Computed values

o-hafnium(IV) oxide (Pca21), zirconium dopant on a hafnium site complexed with a nitrogen dopant on an oxygen site, charge 0, spin 1/2, on the O site with 3 Hf at a mean 2.10 Å, about C1 symmetry, nucleus: Zr with 6 O at 2.04 to 2.24 Å and 1 N at 2.19 Å, part of the defect, 2.19 Å from the atom with the most spin by HSE06 hybrid DFT (remark: the electron may be partly the host's own) => net unpaired spin inside the atomic Voronoi polyhedron -0.007 electrons, integrated s spin density inside the atomic PAW sphere -0.002 electrons, integrated d spin density inside the atomic PAW sphere -0.008 electrons, f-orbital spin population in the atom's PAW sphere 0.001 electrons